DFT results

When Li₄Zn₄AsP₃ (#215) is calculated with SCAN, the LiZnP–LiZnAs mixing energy (F4̄3m endmembers as reference) is 3.509 meV atom⁻¹.